Computed values

unsupported (100) nanosheet comprising 6 cationic layers of orthorhombic Pca21-HfO2, polar axis c, at +1.5% biaxial strain, bare
functional: PBEsol on r²SCAN+rVV10 geometries
remark: not checked against measurements; it may have no barrier to the lower form; only metastable
γ_surf (mean of both faces, relative to the equally strained crystal): 1.6 J m-2
excess energy over the strain-free bulk monoclinic polymorph (P21/c): 518.6 meV per cation
magnitude of the vacuum-level step across the film: 0.00 eV

a free-standing (100) film of 2 cation layers cut from polar orthorhombic (Pca21) ZrO2, polar axis c, with 2 × (O replaced by 2 F) on each face per 26 Å² cell
functional: r²SCAN on r²SCAN+rVV10 geometries
remark: not checked against measurements
γ_surf (mean of both faces, relative to the crystal and free HF and H2O at 0 K): -1.2 J m-2
energy with respect to the bulk monoclinic (P21/c) phase and isolated HF and H2O molecules at 0 K: -944.9 meV per cation
energy of the parent bulk crystal relative to the bulk monoclinic (P21/c) phase: 50.0 meV per cation
magnitude of the vacuum-level step across the film: 0.00 eV

t-Hf0.5Zr0.5O2 (112) slab in vacuum (P42/nmc, 8 cation layers), indexed on a 3.6 × 3.6 × 5.2 Å cell, Hf and Zr in alternate planes, with 3 × (O added as a peroxide) on each face per 37 Å² cell
functional: one-shot HSE06 on r²SCAN+rVV10 orbitals and geometries
remark: not checked against measurements; it may have no barrier to the lower form; only metastable
γ_surf (mean of both faces, relative to the crystal and free O2 at 0 K): 2.2 J m-2
total energy referenced to the bulk monoclinic (P21/c) crystal and isolated O2 molecules at T = 0 K: 758.1 meV per cation